Simulation summary

compound; space group; theory; result
Sc3Ni2Ga; P4/mmm, tetragonal; r2SCAN; "Vzz(Ni) 0.19 ×10²¹ V/m²; asymmetry parameter of the electric field gradient at Ni 0.00; magnitude of the Ni quadrupole coupling constant 0.758 MHz; highest-frequency Ni NQR line 0.379 MHz; Vzz(Ga) -3.76 ×10²¹ V/m²; asymmetry parameter of the electric field gradient at Ga 0.00"
In4I3Cl; Cmmm; r2SCAN+rVV10; "me*[100] 0.28 m_0; electron effective mass me* along the b direction 0.31 m_0; electron mass parallel to the c-axis 0.32 m_0"
Bi2CdF12; P-1, triclinic; r2SCAN+rVV10; "hole effective mass along a direction 6° from [101] 9.2 m_0; mh* (23° from a*) 15 m_0; effective mass of holes at 20° to the ac-plane normal 28 m_0"
LaNi2Ge; R-3m, rhombohedral; r2SCAN; "nearest-neighbour Ni–Ge distance 2.40 Å; nearest-neighbour La–Ni distance 2.96 Å"
RbCe2CuS4; Cmcm, orthorhombic; HSE06; computed energy band gap 2.02 eV
Ag2AlBSe4; I-4; r2SCAN; "electron effective mass for density of states calculations 0.16 m_0; effective density of states for electrons at room temperature 1.6e+18 cm^-3; CB1–CB2 separation 0.64 eV; valence-band hole effective mass 0.98 m_0; DOS effective mass m*_DOS (holes) 2.4 m_0; NV (300 K) 9.2e+19 cm^-3"
La4RhIrAu2; P2/m, monoclinic; r2SCAN; "unscreened Drude plasma energy 3.45 eV; smallest principal value of unscreened ħω_p 3.24 eV; energy of the lowest plasmon mode 11.09 eV; plasmonic quality factor −ε1/ε2 at 633 nm 0.41; solar absorptance αs (opaque) 44 %; luminous transmittance of a 10 nm thick film 33 %"
Fe2ScTiO6; R3, rhombohedral; r2SCAN+U; volume 10.7 Å3/atom
MnP-type RhGe; -; r2SCAN; "real part of the dielectric function at 633 nm 13; imaginary permittivity ε″ at 633 nm 20"
Na2NpO3; C2/m, monoclinic; HSE06; computed direct band gap 3.34 eV
Ca6Ge2O; P2_1/c, monoclinic; r2SCAN; "Vzz(Ge) 4.12 ×10²¹ V/m²; asymmetry parameter of the electric field gradient at Ge 0.74; magnitude of the Ge quadrupole coupling constant 19.5 MHz; highest-frequency Ge NQR line 3.10 MHz; Vzz(O) -0.48 ×10²¹ V/m²; asymmetry parameter of the electric field gradient at O 0.80"
Sc2ZrRh4Zn; R-3m; r2SCAN; "Vzz(Sc) 0.54 ×10²¹ V/m²; asymmetry parameter of the electric field gradient at Sc 0.00; magnitude of the Sc quadrupole coupling constant 2.88 MHz; highest-frequency Sc NQR line 0.616 MHz; Vzz(Zr) 0.96 ×10²¹ V/m²; asymmetry parameter of the electric field gradient at Zr 0.00"
SrAg2RuF8; P2/m, monoclinic; HSE06; computed energy band gap 2.26 eV
Gd(IO3)3; P2_1/c, monoclinic; r2SCAN shifted to the HSE06 gap; "refractive index at 589 nm for light polarized along b 2.02; refractive index n for 589 nm light polarised at 7° to the c axis 2.06; 589 nm index of refraction with vibration direction approximately normal to (100) 2.13"
Mn3ZnC2; P6_3/mmc, hexagonal; r2SCAN; electronic DOS at the Fermi energy 0.36 per eV per atom
Ag3NiPd3O8; C2/m, monoclinic; r2SCAN+U; "magnetization 0.12 T; spin polarization at EF -4 %"
Ta3PtN; Cmcm; r2SCAN; "5d-projected electron count per Ta site in the occupied bands 3.8; EF-referenced center of mass of the occupied Ta 5d partial DOS -3.12 eV; 5d-projected electron count per Pt site in the occupied bands 8.8; EF-referenced center of mass of the occupied Pt 5d partial DOS -4.46 eV; 2p-projected electron count per N site in the occupied bands 4.1; EF-referenced center of mass of the occupied N 2p partial DOS -6.82 eV"
YbCoGeH; P4/nmm, tetragonal; r2SCAN; heat of formation -0.59 eV per atom
Ta4GaGeC2; P-6m2, hexagonal; r2SCAN; "ε2^inter(0.5 eV) 38; ε2^inter(0.75 eV) 36; ε2^inter(1 eV) 44; ε2^inter(1.25 eV) 36; ε2^inter(1.5 eV) 24; ε2^inter(2 eV) 17"
YSc2Ru3; P4/mmm, tetragonal; r2SCAN; "R(450 nm) 38 %; R(550 nm) 44 %; R(633 nm) 37 %; R(650 nm) 36 %"
TaMo6; I4/mmm, tetragonal; r2SCAN; "real part of the dielectric function at 633 nm -2.1; imaginary permittivity ε″ at 633 nm 31"
Co2NiGa8; Cmmm, orthorhombic; r2SCAN; heat of formation -0.17 eV per atom
C4H5N9Zn; P2_1/c, monoclinic; r2SCAN+rVV10; "electron effective mass me* along the b direction 5.6 m_0; me* at 3° from a 6.6 m_0; electron mass 3° off the ab-plane normal 8.0 m_0"
Fr3Al2H9; P63/mmc; r2SCAN; volume 19.0 Å3/atom
rhombohedral pyrochlore La3Zn2Sb3O14; -; r2SCAN; "energy above hull (E_hull) 0.0 meV atom⁻¹; cohesive energy (E_coh) 5.24 eV per atom; calculated density 6.54 g/cm3; SOC-corrected formation energy -2.410 eV per atom"
Sr2Mn2P2N; C2/m, monoclinic; r2SCAN; volume 19.1 Å3/atom
Sr2Mn(OH)6; P2_1/c, monoclinic; r2SCAN+U; "average volume of strontium atoms by Bader partitioning 16.4 Å3; average volume of manganese atoms by Bader partitioning 10.1 Å3; average volume of oxygen atoms by Bader partitioning 15.4 Å3; average volume of hydrogen atoms by Bader partitioning 2.1 Å3"
Ba2YAg5Se6; C2/m, monoclinic; r2SCAN+rVV10; "electron effective mass for density of states calculations 0.73 m_0; effective density of states for electrons at room temperature 1.6e+19 cm^-3; CB1–CB2 separation 0.52 eV; valence-band hole effective mass 0.73 m_0; DOS effective mass m*_DOS (holes) 0.83 m_0; NV (300 K) 1.9e+19 cm^-3"
ordered ScHf0.5Ti0.5P2; P2/m, monoclinic; r2SCAN; "ε2^inter(0.5 eV) 19; ε2^inter(0.75 eV) 14; ε2^inter(1 eV) 12; ε2^inter(1.25 eV) 11; ε2^inter(1.5 eV) 10; ε2^inter(2 eV) 10"
FeAu8; I4/mmm; r2SCAN; maximum spin moment within an atomic sphere 3.31 μ_B
Cu3MnSe2S2; Cmm2, orthorhombic; r2SCAN; heat of formation -0.41 eV per atom
CsPuBS4; P-1, triclinic; r2SCAN; "energy above hull (E_hull) 31 meV atom⁻¹; cohesive energy (E_coh) 4.49 eV per atom; calculated density 4.93 g/cm3; SOC-corrected formation energy -1.366 eV per atom"